Calculated properties

When gaseous Ti(OMe)4(AsH3) (name: (arsine)tetramethoxotitanium) is calculated with ωB97X-D3(BJ), the charge on the Ti atom from Hirshfeld population analysis (HPA) is 0.62 e, the Hirshfeld charge on each methoxy ligand is -0.16 e and the Hirshfeld group charge of coordinated arsine is 0.05 e.
When Se on O's site in HfZrO4 (P21) (an ordered alloy, on the 2a site with 2 Zr + 1 Hf + 1 O neighbours at a mean 2.21 Å) is calculated with DD-RSH-CAM (remark: this charge state isn't settled), the minimum Se–O interatomic distance in charge state +4 is 1.75 angstrom, the Se displacement from the ideal lattice site, charge state +4 is 1.32 angstrom, the minimum Se–O interatomic distance in charge state +2 is 1.83 angstrom, the Se displacement from the ideal lattice site, charge state +2 is 0.18 angstrom, the minimum Se–Zr interatomic distance in charge state 0 is 2.44 angstrom and the Se displacement from the ideal lattice site, charge state 0 is 0.49 angstrom.
We ran HSE06 hybrid DFT on V_O with 2 added H near the a-Al2O3/a-SiO2 interface (2.6 Å from interface 1 on the amorphous Al2O3 side) (remark: one site in one model; a metastable level; the passivant doesn't stay bonded at the defect; this method missed its lab check) and found that its defect level (+1/0) above EV of a-Al2O3 is 1.76 eV.
We ran r2SCAN meta-GGA on an In atom (bonded to 6 O; 2.56 Å from the defect) at interstitial H (charge -1; as a hydroxyl; nearest metals Zn at 2.4 Å, In at 2.6 Å, In at 2.6 Å, In at 2.7 Å and In at 2.9 Å) in a-InZnO (In:Zn = 5:1) (remark: such values missed their lab check, which had only other elements; a learned potential made the glass; metals trap two of the electrons, and in HSE06 such forms are almost never as stable as charge +1; includes a lasting rearrangement of the glass) and found that its C_Q (e²qQ/h) of ¹¹⁵In is 242 MHz and its electric field gradient asymmetry parameter is 0.73.
When aqueous [As(C2O4)(OH)2]⁻ (seesaw, singlet, ligand bound by 2 carboxyl O; ligand, in any protonation state: oxalate) is calculated with ωB97M-V/SMD//B3LYP-D4 with no outer waters, the IAO partial charge of As is 1.39 e, the IAO charge on the oxalate ligand is -1.49 e, the ⟨q_IAO⟩ of the OH ligands is -0.45 e and the net atomic charge of the most positive H from IAO population analysis is 0.407 e.
We ran TASK on r2SCAN+rVV10 geometries on an orthorhombic (Pca2_1) Hf0.5Zr0.5O2(001) ferroelectric capacitor with Ti-terminated TiN(111) electrodes at zero bias (8 cation planes thick, ordered alloy, rock-salt TiN strained to fit the film, abrupt single-domain model, polarization counted from cubic fluorite, with Zr in place of all the outermost cations at its top interface) (remark: not checked against measurements; electrons in the film probably pin an interface's barrier) and found that its difference in electron barrier height averaged over both contacts (upward minus downward polarisation) is -0.12 eV.
When the gas-phase protolysis Cu(P(CH3)3)(acac) + HCOOH → Cu(P(CH3)3)(HCOO) + Hacac (Hacac: acetylacetone (enol), acac: acetylacetonate) is calculated with PW6B95-D3(BJ)//ωB97X-D3(BJ) (remark: the same calculation in ωB97M-V missed its lab check on transition metals' reaction enthalpies), the heat of reaction ΔH at 298 K is 5.6 kJ mol⁻¹.
When TS(Ta(CH3O)5 + SiH4 → Ta(CH3O)4(SiH3) + CH3OH, gas-phase silylation) (reaction path with spin multiplicity 1) is calculated with ωB97X-D3(BJ), the r_H–O (forming bond) is 1.22 angstrom and the Mayer bond order between the bond-forming H and O atoms is 0.43.
We ran DD-RSH-CAM on Ge on P's site in InAlP2 (P-4m2) (remark: this method missed its lab check) and found that its highest stable defect charge state is 1 e and its lowest stable charge state is -1 e.
When the (B_Al + Be_Al) complex in wurtzite aluminum nitride (charge 0, spin 1/2, about C1 symmetry, nucleus: N with 1 B at 1.60 Å and 2 Al at 1.95 to 1.96 Å, with the most spin) is calculated with r2SCAN on HSE06 geometries (remark: in a test radical the isotropic part was over 25% off the all-electron value), the isotropic ¹⁴N hfcc is 50.5 MHz and the axial part b of the ¹⁴N hyperfine interaction (A∥ = a_iso + 2b) is 36.6 MHz.
We ran HSE06 on r2SCAN geometries on a Ga atom (bonded to 5 O and 1 H; to 5 O without the defect; 1.92 Å from the defect) at an O vacancy holding one H (charge -1; as H on metal; the missing O was bonded to 2 Ga; nearest metals Ga at 1.9 Å, Ga at 2.3 Å, Zn at 2.6 Å, Ga at 2.9 Å and Zn at 3.0 Å) in amorphous 1:4:1 indium-gallium-zinc oxide (remark: such values missed their lab check; a learned potential made the glass; metals trap two of the electrons, and in HSE06 such forms are almost never as stable as charge +1) and found that its ⁷¹Ga quadrupolar coupling constant C_Q is 30.0 MHz.
When an O atom (bonded to S) of intact adsorbed SO2 on Ru(0001) with 1 ML of H in fcc sites (adsorbed at an areal density of 0.99/nm²) is calculated with r2SCAN on r2SCAN+rVV10 geometries (remark: a bond of the surface opens), the ground-state Bader charge of O is -1.22 e, the q_Bader(O) with the core hole (hole charge included) is -0.76 e and the ΔN_Bader of the adsorbate (core-hole state minus ground state, overestimates charge transfer) is 0.78.
When the reaction Si-O + NH3 → Si-NH2 + H-O of one molecule with one Si-O bond in densified amorphous SiO2 (at one 1.65 Å bond picked for a low transition state, with the attacked Si bonded to 4 O, and the leaving O to 2 Si at an angle of 123° to the bond) is calculated with r2SCAN on r2SCAN+rVV10 geometries (remark: the same calculation in r2SCAN+rVV10 missed its lab check on reaction energies; the glass is a bond-switching model), the ΔE_rxn (vs. free molecule + empty glass, negative = favourable) is 0.04 eV.
When a Ga atom (bonded to 4 O at 1.81 to 1.87 Å) in amorphous 3:2:1 indium-gallium-zinc oxide (quenched structure 3, no defects) is calculated with LAK on r2SCAN geometries (remark: such values missed their lab check; a learned potential made the glass), the ⁷¹Ga quadrupolar coupling constant C_Q is -15.4 MHz.
We ran r2SCAN with semicore states on an O atom (bonded to 1 Ga and 2 Zn at 1.82 to 2.10 Å) in amorphous Ga-Zn oxide (Ga:Zn = 1:2) (defect-free, quenched sample 3) (remark: such values missed their lab check; a learned potential made the glass) and found that its ¹⁷O quadrupole coupling C_Q (eQV_zz/h) is -4.84 MHz.
We ran DD-RSH-CAM on Co_Al in cubic ordered AlSb0.125As0.875 (F-43m) (ordered alloy, 16e site, 3 As + 1 Sb neighbours at a mean 2.49 Å) (remark: a further charge may be stable; this method missed its lab check) and found that its highest stable defect charge state is 0.00 e and its lowest stable charge state is -1 e.
We ran HISS on the oxygen vacancy (V_O) close to the interface of arsenic-terminated In0.5Ga0.5As(001) with Al2O3 (5.2 Å into the amorphous Al2O3 from interface 2, the lower As-terminated (001) face of In0.5Ga0.5As against Al2O3, at a site bonded to 3 Al, Fermi level at the VBM of In0.5Ga0.5As, against O2 molecules) (remark: one site in one model; not checked against measurements) and found that its defect formation energy in charge state 0 is 6.53 eV.
When gaseous Ta(OMe)4 (name: tetramethoxotantalum) is calculated with binary-encounter-Bethe (BEB) theory on G0W0 levels//ωB97X-D3(BJ) (remark: not checked against measurements), the Maxwellian EII rate coefficient at kT_e = 2 eV is 1e-15 m³/s, the Maxwellian EII rate coefficient at kT_e = 3 eV is 6.2e-15 m³/s, the Maxwellian EII rate coefficient at kT_e = 5 eV is 3.5e-14 m³/s and the Maxwellian EII rate coefficient at kT_e = 10 eV is 1.7e-13 m³/s.
We ran r2SCAN meta-GGA on an O atom (bonded to 2 In and 2 Zn; 3.11 Å from the defect) at an O vacancy holding one H (charge -1; as H on metal; the missing O was bonded to 4 Zn; nearest metals Zn at 1.6 Å, Zn at 1.6 Å, Zn at 1.8 Å, Zn at 2.1 Å and Zn at 3.3 Å) in a-InZnO (In:Zn = 1:2) (remark: not checked against measurements; a learned potential made the glass; it may ionize in a larger cell; metals trap two of the electrons, and in HSE06 such forms are almost never as stable as charge +1; without the cell's charged background, about 0.2 eV higher per unit of positive charge; with the core hole its sign may differ) and found that its initial-state oxygen 1s core-electron binding energy minus its mean value in the film without defects is 0.06 eV and its initial-state O 1s core-level binding energy shift relative to the same atom in the defect-free structure is -0.02 eV.
When an O atom (neighbours Zn at 2.03 Å (which has 5 O), In at 2.08 Å (6 O), Zn at 2.08 Å (4 O), In at 2.10 Å (4 O); 3.17 Å from the defect) at an O vacancy holding one H (charge -1; as H on metal; the missing O was bonded to 1 In, 1 Ga and 1 Zn; nearest metals Ga at 1.5 Å, In at 1.9 Å, Zn at 2.4 Å, Ga at 3.4 Å and Ga at 3.6 Å) in amorphous 2:1:1 indium-gallium-zinc oxide is calculated with r2SCAN meta-GGA (remark: not checked against measurements; a learned potential made the glass; it may ionize in a larger cell; metals trap two of the electrons, and in HSE06 such forms are almost never as stable as charge +1; without the cell's charged background, about 0.2 eV higher per unit of positive charge; with the core hole its sign may differ), the initial-state oxygen 1s core-electron binding energy minus its mean value in the film without defects is 0.28 eV and the initial-state O 1s core-level binding energy shift relative to the same atom in the defect-free structure is 0.39 eV.
When the reaction Mn* + 2 Cl* + PF3(g) → Mn vacancy + MnCl2(PF3)(g) at a top Mn atom (originally bonded to 5 Cl) on MnCl2(10-14) (1.58 nm² cell) is calculated with r2SCAN+rVV10 (remark: not checked against measurements), the overall energy of reaction per atom etched is 2.45 eV.
We ran r2SCAN ΔSCF on an O atom (of a hydroxyl; neighbours Ga at 1.89 Å (which has 5 O), Ga at 1.89 Å (4 O); H at 1.001 Å; 1.0 Å from the defect) at interstitial H (charge -1; as a hydroxyl; nearest metals Ga at 2.4 Å, Ga at 2.5 Å, Ga at 2.5 Å, Ga at 2.6 Å and Zn at 2.6 Å) in a-GaZnO (Ga:Zn = 5:1) (remark: a learned potential made the glass; metals trap two of the electrons; includes a lasting rearrangement of the glass; without the cell's charged background, about 0.2 eV higher per unit of positive charge) and found that its oxygen 1s core-level binding energy minus its mean value in the film without defects is 1.24 eV.
When the reaction Hf* + 4 Cl* + CF3COOH(g) → Hf vacancy + HfCl3(CF3COO)(g) + HCl(g) at a top Hf atom (originally bonded to 4 O and 3 Cl) on Cl-covered monoclinic HfO2(-111), 9.2 Cl atoms/nm² (1.31 nm² slab cell) is calculated with ωB97M-V//r2SCAN+rVV10 (remark: r2SCAN+rVV10 missed its lab check on which materials etch; includes the strain of a crowded layer; may include a rearrangement of the surface), the overall energy of reaction per atom etched is 1.91 eV.
When the (Al_Si + Se_Si) complex in diamond cubic silicon (charge 0, spin 1/2, about C3v symmetry, nucleus: Si with 4 Si at 2.35 to 2.36 Å, 5.83 Å from the atom with the most spin, mean of 3 alike) is calculated with DD-PBE0 on HSE06 geometries (remark: probably depends on the cell's size; the isotropic part lacks core polarization), the ²⁹Si Fermi contact term is -16.5 MHz and the ²⁹Si anisotropic hyperfine parameter b (with A∥ = a + 2b) is -0.28 MHz.